First-principles data

compound	space group	case	method	remark	result
amorphous In-Zn oxide (In:Zn = 1:5)	-	O atom (neighbours Zn at 1.94 Å (which has 3 O), Zn at 1.97 Å (4 O), Zn at 2.04 Å (4 O), In at 2.14 Å (5 O); 2.63 Å from the defect) at interstitial H (charge -1; as H on metal; nearest metals Zn at 1.6 Å, Zn at 1.6 Å, Zn at 2.6 Å, Zn at 2.7 Å and Zn at 2.9 Å)	HSE06 ΔSCF on r2SCAN geometries	not checked against measurements; a learned potential made the glass; the structure isn't a minimum in HSE06; usually not the lowest form at this charge; includes a lasting rearrangement of the glass; without the cell's charged background, about 0.2 eV higher per unit of positive charge	O 1s chemical shift in binding energy, referenced to the average of all O sites in the defect-free film -0.03 eV
Ge-doped cubic BN (F-43m) with 1.56% of the N sites substituted (1.3×10²¹ cm⁻³)	-	periodic array of neutral dopants, at the undoped r2SCAN lattice, site symmetry 3m, no spin-orbit coupling	r²SCAN	not checked against measurements; another form is close in energy, and other methods may prefer it; other states lie between the host-like edges	computed bandgap shift upon doping, measured between the host-like band edges 0.185 eV
heterostructure of Al2O3 on 4H-SiC with (0001) substrate orientation	-	O atom (bonded to 3 Al at 1.78 to 1.85 Å; 3.2 Å from the defect's centre; 2.7 Å into the amorphous Al2O3 from the interface at the Si face (0001) of 4H-SiC) at an O vacancy (charge +2; 2.9 Å into the amorphous Al2O3 from the interface at the Si face (0001) of 4H-SiC) in a stack	r2SCAN ΔSCF on HSE06 geometries	atoms' shifts narrowly missed their lab check; one small model of the interface; includes a wider rearrangement of the stack; atoms move off their sites	O 1s core-level shift with respect to the mean binding energy in the interior of a-Al2O3 without the defect -0.23 eV
monoclinic HfO2	-	Si_Hf–Sr_Hf pair, charge -1, spin 1/2, about C1 symmetry, nucleus: O with 3 Hf at 2.05 to 2.12 Å, 2.68 Å from the atom with the most spin	HSE06	this charge is never the stable one	¹⁷O A-tensor eigenvalue of smallest magnitude -1.58 MHz; ¹⁷O A-tensor eigenvalue of intermediate magnitude -1.70 MHz; ¹⁷O principal hyperfine coupling constant (largest in magnitude) -11.1 MHz; core correction A1c to the ¹⁷O Fermi-contact hyperfine coupling 2.43 MHz
amorphous In-Ga-Zn oxide (In:Ga:Zn = 2:3:1)	-	In atom (with a share of the trapped electrons; neighbours O at 2.09, 2.13, 2.15 and 2.62 Å; nearest metal In at 2.88 Å; 3.48 Å from the defect) at interstitial H (charge -1; as a hydroxyl; nearest metals Ga at 2.5 Å, In at 2.6 Å, In at 2.7 Å, In at 3.0 Å and In at 3.2 Å)	r2SCAN ΔSCF	not checked against measurements; a learned potential made the glass; it may ionize in a larger cell; metals trap two of the electrons, and in HSE06 such forms are almost never as stable as charge +1; without the cell's charged background, about 0.2 eV higher per unit of positive charge	In 3d chemical shift in binding energy, referenced to the average of all In sites in the defect-free film -0.57 eV
non-crystalline Ga-Zn oxide of metal composition Ga:Zn = 2:1	-	O atom (bonded to 2 Ga and 1 Zn at 1.83 to 1.95 Å), defect-free, quenched sample 3	r²SCAN	such values missed their lab check; a learned potential made the glass	C_Q(¹⁷O) 5.45 MHz; electric field gradient asymmetry parameter 0.65
α-quartz SiO2	-	Zr_Si–Li_i pair, net spin 1 μB at charge 0 and 0 μB at charge -1	HSE06	a lower electronic state was found; such values missed their lab check	lattice relaxation energy in charge state 0, starting from the relaxed structure of charge state -1 3.59 eV; lattice relaxation energy in charge state -1, starting from the relaxed structure of charge state 0 2.48 eV
zinc-blende GaSb	F-43m	W on Ga's site, charge +1, 2 unpaired electrons, no free-carrier scattering, 1e20 defects/cm³	r2SCAN + T-matrix and Boltzmann transport	this method missed its lab check on dopants that give free carriers; the defect's scattering is probably a little low; leaves out scattering by the defect's spin or reorientation	mean phonon-defect scattering rate τ⁻¹ at a frequency of 0.5 THz 0.12 ns⁻¹; mean phonon-defect scattering rate τ⁻¹ at a frequency of 1 THz 3.3 ns⁻¹; mean phonon-defect scattering rate τ⁻¹ at a frequency of 1.5 THz 39 ns⁻¹; mean phonon-defect scattering rate τ⁻¹ at a frequency of 2 THz 37 ns⁻¹; mean phonon-defect scattering rate τ⁻¹ at a frequency of 3 THz 10 ns⁻¹
ligand-exchange pathway from PtH3F3 + BH3 to PtH4F2 + BH2F in the gas phase	-	-	ωB97X-D3(BJ)	-	length of the newly formed B–F bond in the second product 1.32 Å; BO_Mayer(B–F) of the new bond in product 2 1.21; B Hirshfeld charge (product 2) 0.26 e
clean AlN(11-20)	-	reaction GeH4(g) → GeH3* + H* (dissociative adsorption; GeH3 goes to the N atom and H to the Al atom) at two bonded surface atoms (bare Al and bare N), 1.07 nm² cell	r2SCAN+rVV10	-	zero-point correction to the barrier height measured from the adsorbed reactants -0.01 eV; ZPE contribution to the barrier height measured from the separated reactants 0.03 eV; ZPE contribution to the adsorption energy of the intact reactant 0.05 eV; zero-point energy correction to ΔE_rxn (separated reactants → product) 0.03 eV
periodic bulk crystal of SnF4	I4/mmm	etch reaction SnF4(s) + 4 CH3COOH(g) → Sn(CH3COO)4(g) + 4 HF(g)	rev-vdW-DF2//r2SCAN+rVV10	only r2SCAN+rVV10 has a lab check's verdict	overall reaction energy per atom removed 0.94 eV
gaseous TiF4(NHMe2)	-	name: (dimethylamine)tetrafluorotitanium	G0W0@ωB97X-D3(BJ)//ωB97X-D3(BJ)	not checked against measurements	binding energy of occupied level 7 counted down from the HOMO, degenerate levels counted once 15.1 eV; binding energy of occupied level 8 counted down from the HOMO, degenerate levels counted once 15.2 eV; binding energy of occupied level 9 counted down from the HOMO, degenerate levels counted once 15.4 eV; binding energy of occupied level 10 counted down from the HOMO, degenerate levels counted once 15.9 eV; binding energy of occupied level 11 counted down from the HOMO, degenerate levels counted once 16.5 eV; binding energy of occupied level 12 counted down from the HOMO, degenerate levels counted once 17.1 eV
unsupported (001) nanosheet comprising 6 cationic layers of m-ZrO2 (P21/c)	-	2×1 cell, bare, doped with 1 La for Zr and 1 interstitial H per 54 Å² cell, dopants in the outermost cation layer	r2SCAN+rVV10	this method missed its lab check	segregation energy E_seg relative to the centre of the film (negative if favourable) -2.202 eV per La
H at the Σ9 (221)[1-10] symmetric tilt grain boundary in fcc Ir	-	1.13 solute atoms per nm²	RPBE	the same calculation in r2SCAN missed its lab check	segregation energy at the most stable site, relative to the most stable site in bulk Ir (negative = bound) -0.78 eV
dissociation of adsorbed Mo(CH2CHCHCH2)3 into adsorbed Mo(CH2CHCHCH2)2(CH2CHCHCH) and H on Mo(110)	-	-	RPBE//rev-vdW-DF2	this method puts whole depositions too far uphill	ΔE_rxn (species adsorbed separately) -0.90 eV
substitutional Hg at the Σ9 (221)[1-10] symmetric tilt grain boundary of fcc Al	-	one Hg atom per 0.48 nm² of boundary, pulled along its normal at 0 K with the lateral lattice held, 80-site bicrystal 5.6 Å across at its narrowest with boundaries 14 Å apart	PBEsol	not checked against measurements; usually a few % past an instability	highest normal stress reached in ideal tensile deformation 8.6 GPa
ZnO	P6_3mc	interstitial Cu atom at an edge-type threading dislocation (a-type), Burgers vector 1/3⟨11-20⟩, line along [0001], glide plane (1-100), core structure: 8 ring, one defect per 10.4 Å of line	HSE06 on r2SCAN geometries	the same calculation in r2SCAN missed its lab check in Si	dislocation binding energy of the defect with charge +1, positive if attractive 1.81 eV
bare WC(0001), ending in W	-	ordered monolayer of the carboxylic acid C5H10O2 (R-COOH → RCOO* + ½ H2, R = butyl), 5.47 molecules per nm², 2 per cell	rev-vdW-DF2	this kind of calculation missed its lab check; such tilts were far too large; a carboxylate has bent over, and binds through its carbon too	mean polar angle of the tail axes w.r.t. the surface normal 30 degrees
Si	Fd-3m	interstitial manganese atom at a 90° Shockley partial dislocation, Burgers vector 1/6⟨112⟩, line along ⟨110⟩, glide plane (111), core structure: glide set, with the double-period reconstruction, one defect per 15.4 Å of line	r²SCAN	not checked against measurements	ε(+1/0) − E_VBM,bulk at the core 0.54 eV; ε(+2/+1) − E_VBM in the bulk 0.04 eV; ε(+1/0) − E_VBM in the bulk 0.47 eV
β-Si3N4	-	point defect Bi_Si, charge 0, spin 1/2, about Cs symmetry, nucleus: Si with 4 N at 1.71 to 1.73 Å, 4.22 Å from the atom with the most spin, mean of 2 alike	HSE06	this charge is never the stable one; the isotropic part lacks core polarization	eigenvalue of A(²⁹Si) closest to zero -5.73 MHz; intermediate-magnitude principal value of the ²⁹Si hyperfine tensor -5.78 MHz; largest-magnitude principal value of the ²⁹Si hyperfine tensor -7.10 MHz
gas-phase formation of Al(CH3)2(PH2) and H2 from AlH(CH3)2 and PH3 by protonolysis	-	-	ωB97M-V//ωB97X-D3(BJ)	-	ΔrH(298 K) -33.1 kJ/mol; ΔG_rxn (100 °C, 1 bar) -25.9 kJ/mol; ΔG_rxn (200 °C, 1 bar) -24.4 kJ/mol; ΔG_rxn (300 °C, 1 bar) -23.2 kJ/mol; ΔG_rxn (400 °C, 1 bar) -22.3 kJ/mol
SiH4* → SiH3* + H* elementary reaction on Si-terminated MnP-type RhSi ((011) facet, axes b < a < c) with an Cl precoverage of 8.8 per nm²	-	1.58 nm² cell	harmonic transition-state theory on r2SCAN+rVV10//rev-vdW-DF2	the same calculation in rev-vdW-DF2 missed its lab check on clean surfaces' barriers; any barrier to entering the layer is left out; the saddle is mainly another motion than the bond's breaking	log10(reaction probability per collision from the gas) at 300 °C, site blocking by the layer ignored -4.2
gaseous Ge(OAc)2	-	name: bis(acetato)germanium	binary-encounter-Bethe (BEB) theory on G0W0 levels//ωB97X-D3(BJ)	this method missed its lab check	peak electron-impact TICS 18.8 Å²
cubic CdTe	-	point defect Na_Cd, charge -1	r²SCAN	such values missed their lab check, which had only other elements	initial-state Te 3d core-level binding-energy shift relative to the perfect crystal, averaged over 3 atoms 2.9 Å from the defect center -0.74 eV; initial-state Te 3d BE shift vs. pristine bulk (one atom, 3.0 Å from defect center) -0.73 eV; initial-state Cd 3d core-level binding-energy shift relative to the perfect crystal, averaged over 5 atoms 4.6 Å from the defect center -0.31 eV; initial-state Cd 3d core-level binding-energy shift relative to the perfect crystal, averaged over 7 atoms 4.7 Å from the defect center -0.31 eV